First-principles data

Task: estimate the r2SCAN+rVV10 with HSE06 band edges result for the Li<sub>Ca</sub> defect in trigonal intermetallic CaMg<sub>2</sub>Bi<sub>2</sub> (P-3m1) (in the growth that favours it most).
Answer: E<sub>f</sub>(q = 0, E<sub>F</sub> = E<sub>VBM</sub>) 0.43 eV and E<sub>f</sub>(q = -1, E<sub>F</sub> = E<sub>VBM</sub>) 0.45 eV

Task: estimate the r2SCAN result for the (001) surface of safflorite (CoAs<sub>2</sub>) (Pnnm) (top layer a half-occupied layer of CoAs<sub>2</sub>, then CoAs<sub>2</sub>).
Answer: WF 4.71 eV

Task: estimate the r2SCAN result for a dilute Bi impurity in hexagonal intermetallic ZrRhSn (P-62c) (remark: it replaces Sn).
Answer: E<sub>sol</sub> at the solubility limit 0.90 eV and volume change 3.6 Å³ per solute atom

Task: estimate the r2SCAN with HSE06 band edges result for the V<sub>Cd</sub> defect in tetragonal cadmium beryllium sulfide (Cd<sub>3</sub>BeS<sub>4</sub>) (I-42m) (site 2a at 0 0 0).
Answer: PL FWHM (300 K, electron capture, initial charge -1) 0.42 eV

Task: estimate the HSE06 result for Ba on Hf's site next to interstitial F in monoclinic HfO2 (P21/c) (remark: Ba_Hf–F_i can rearrange into a lower defect; F_i can rearrange into a lower defect).
Answer: association energy (E<sub>F</sub> at midgap, positive = bound) 0.53 eV and association energy (E<sub>F</sub> at the CBM, positive = bound) 0.53 eV

Q: What does r2SCAN with HSE06 band edges give for a native vanadium interstitial in scheelite-type VScO<sub>4</sub> (I4<sub>1</sub>/a) (remark: further charges may be stable)?
A: The number of singly occupied orbitals in the +5 charge state is 0.00, the number of singly occupied orbitals in the +3 charge state is 2, the number of singly occupied orbitals in the +2 charge state is 1 and the number of singly occupied orbitals in the +1 charge state is 2.

Q: What does r2SCAN+rVV10 with HSE06 band edges give for the Mg<sub>In</sub> defect in rhombohedral In<sub>4</sub>HgAs<sub>4</sub>Se (R3m) (site 3a at 0 0 0.6, in the growth that favours it most)?
A: The E<sub>f</sub>(q = 0, E<sub>F</sub> = E<sub>VBM</sub>) is 1.54 eV and the E<sub>f</sub>(q = -1, E<sub>F</sub> = E<sub>VBM</sub>) is 1.57 eV.

Q: What does r2SCAN with HSE06 band edges give for Mg on Sc's site in FrSc(SeO4)2 (P-3) (in equilibrium with the phases into which the crystal would decompose) (remark: further charges may be stable)?
A: The E<sub>f</sub>(q = +1, E<sub>F</sub> = E<sub>VBM</sub>) is 1.49 eV, the E<sub>f</sub>(q = 0, E<sub>F</sub> = E<sub>VBM</sub>) is 1.09 eV and the E<sub>f</sub>(q = -1, E<sub>F</sub> = E<sub>VBM</sub>) is 3.11 eV.

Task: estimate the r2SCAN with HSE06 band edges result for Mg on Pr's site in Pr5Si2O8(SeO3)3F (P-1) (site 2i at 0.31 0.92 0.14, in the growth that favours it most).
Answer: E<sub>f</sub>(q = +3, E<sub>F</sub> = E<sub>VBM</sub>) -0.33 eV, E<sub>f</sub>(q = 0, E<sub>F</sub> = E<sub>VBM</sub>) 2.24 eV and E<sub>f</sub>(q = -1, E<sub>F</sub> = E<sub>VBM</sub>) 3.63 eV

Q: What does r2SCAN give for a (10-10)-oriented hexagonal intermetallic LaPtIn surface (P-62m) (top layer La, then Pt)?
A: The γ<sub>surf</sub> is 1.16 J/m2.

Task: estimate the r2SCAN+rVV10 with HSE06 band edges result for the V<sub>Th</sub> defect in triclinic Rb<sub>4</sub>Th<sub>2</sub>P<sub>6</sub>Se<sub>18</sub> (P-1) (site 2i at 0.19 0.78 0.28) (remark: further charges may be stable).
Answer: PL FWHM (300 K, electron capture, initial charge -1) 0.37 eV

Q: What does HSE06 give for B<sub>C</sub>–B<sub>Si</sub> in β-SiC?
A: The association energy (E<sub>F</sub> at the VBM, positive = bound) is 1.63 eV, the association energy (E<sub>F</sub> at midgap, positive = bound) is 0.60 eV, the association energy (E<sub>F</sub> at the CBM, positive = bound) is -0.53 eV and the association energy (neutral pair from neutral constituents, positive = bound) is 1.76 eV.

Task: estimate the r2SCAN result for a (001)-oriented tetragonal Sc<sub>2</sub>O<sub>2</sub>Te surface (I4/mmm) (top layer a half-occupied layer of Te, then Sc).
Answer: computed electronic band gap of the surface 0.36 eV

Q: What does r2SCAN give for the (010) surface of orthorhombic strontium niobium oxide (Sr<sub>5</sub>Nb<sub>5</sub>O<sub>17</sub>) (Pnnm) (top layer O, then Sr)?
A: The WF is 3.55 eV.

Task: estimate the r2SCAN+U result for the (100) surface of CaFeTi2O6 (P42/nmc) (ending in 3 O over O, from the bulk band edges).
Answer: electron affinity (EA) 4.21 eV

Q: What does r2SCAN give for a (001)-oriented orthorhombic intermetallic CaYAu<sub>2</sub>Ga<sub>4</sub> surface (Amm2) (top layer Y, then 2 Ga and, on the other side, top layer Ca, then 2 Ga)?
A: The average surface energy of the two slab faces is 1.01 J/m2 and the isotropic part of the mean tensile surface stress is 0.9 N/m.

Task: estimate the r2SCAN result for a (001)-oriented tetragonal intermetallic Nb<sub>5</sub>MoSn<sub>2</sub> surface (P-4m2) (top layer Nb, then Nb<sub>2</sub>Sn).
Answer: WF 3.55 eV

Q: What does r2SCAN give for In<sub>Sn</sub>–Zn<sub>Sn</sub> in rutile SnO<sub>2</sub> (P4<sub>2</sub>/mnm) (remark: the host may rearrange around In_Sn–Zn_Sn(0); the host may rearrange around In_Sn–Zn_Sn(-1))?
A: The (0/-) acceptor level above the valence band is 0.38 eV.

Task: estimate the r2SCAN result for the (101) surface of tetragonal barium indium oxide (Ba<sub>11</sub>In<sub>6</sub>O<sub>3</sub>) (I4/mcm) (top layer 2 Ba, then Ba and In).
Answer: WF 2.28 eV

Q: What does r2SCAN with HSE06 band edges give for Ga vacancy in CuGaOS (P21/c) (in the growth that favours it most) (remark: further charges may be stable)?
A: The formation energy with the Fermi level at midgap is 2.75 eV.

Q: What does r2SCAN give for a (10-11)-oriented rhombohedral intermetallic Li<sub>3</sub>Al<sub>2</sub> surface (R-3m) (top layer Li, then Al)?
A: The γ<sub>surf</sub> is 0.89 J/m2.

Q: What does HSE06 give for Mn<sub>Ga</sub>–Be<sub>i</sub> in wurtzite GaN (P6<sub>3</sub>mc)?
A: The defect magnetic moment μ in the q = +3 state is 3 Bohr magnetons, the defect magnetic moment μ in the q = +2 state is 4 Bohr magnetons and the defect magnetic moment μ in the q = +1 state is 5 Bohr magnetons.

Q: What does r2SCAN with HSE06 band edges give for the Ga<sub>S</sub> defect in orthorhombic gallium sulfide (Ga<sub>2</sub>S<sub>3</sub>) (Imm2) (site 4d at 0 0.33 0.24, in the growth that favours it most) (remark: further charges may be stable)?
A: The formation energy with the Fermi level at midgap is 2.64 eV.

Q: What does HSE06 give for C<sub>As</sub>–Ga<sub>As</sub> in zinc-blende GaAs (F-43m)?
A: The (2-/3-) triple acceptor level above the valence band is 1.08 eV and the (2-/3-) triple acceptor level below the conduction band is 0.27 eV.

Task: estimate the r2SCAN with HSE06 band edges result for Eu on Nd's site in Nd(IO3)3 (P21/c).
Answer: 300 K emission peak width (FWHM) for capture of a VBM hole by the -1 charge state 0.43 eV

Q: What does r2SCAN+rVV10 give for a (10-14)-oriented rhombohedral Zn<sub>2</sub>P<sub>2</sub>Se<sub>6</sub> surface (R-3) (top layer Se (out of ZnSe<sub>2</sub>), then ZnSe (out of ZnSe<sub>2</sub>) and P, from the bulk band edges)?
A: The ionization energy is 5.84 eV.

Task: estimate the r2SCAN with HSE06 band edges result for the Mg<sub>Y</sub> defect in orthorhombic Y<sub>4</sub>N<sub>2</sub>S<sub>3</sub> (Pnnm) (site 4g at 0.21 0.44 0) (remark: further charges may be stable).
Answer: (2+/+) double donor level above the valence band 0.97 eV, (2+/+) double donor level below the conduction band 1.16 eV, (+/-) transition level above the valence band 0.97 eV and (+/-) transition level below the conduction band 1.16 eV

Q: What does r2SCAN give for the (101) surface of tetragonal niobium chromium silicide (Nb<sub>4</sub>CrSi<sub>3</sub>) (I4/mcm) (top layer Nb, then Si)?
A: The WF is 4.05 eV.

Q: What does HSE06 on a learned potential's paths give for O vacancy (V<sub>O</sub>) diffusion in orthorhombic strontium tin oxide (Sr<sub>2</sub>SnO<sub>4</sub>) (Cmce) (ion charge: -2, path: the easiest)?
A: The migration energy barrier is 0.38 eV.

Task: estimate the r2SCAN with HSE06 band edges result for the Al<sub>N</sub> defect in zinc-blende AlN (remark: further charges may be stable).
Answer: (+/0) donor level below the conduction band 0.69 eV, (0/-) acceptor level above the valence band 3.87 eV and (0/-) acceptor level below the conduction band 0.69 eV

Q: What does HSE06 give for a (100)-oriented BaSi2-type SrGe<sub>2</sub> surface (top layer Sr, then Ge, from the bulk band edges)?
A: The electron affinity (EA) is 2.18 eV.

Q: What does r2SCAN with HSE06 band edges give for interstitial O in MgGe2O5 (P-1) (in the growth that favours it most)?
A: The E<sub>f</sub>(q = +2, E<sub>F</sub> = E<sub>VBM</sub>) is 1.95 eV, the E<sub>f</sub>(q = +1, E<sub>F</sub> = E<sub>VBM</sub>) is 2.68 eV, the E<sub>f</sub>(q = 0, E<sub>F</sub> = E<sub>VBM</sub>) is 3.76 eV, the E<sub>f</sub>(q = -1, E<sub>F</sub> = E<sub>VBM</sub>) is 6.53 eV and the E<sub>f</sub>(q = -2, E<sub>F</sub> = E<sub>VBM</sub>) is 9.83 eV.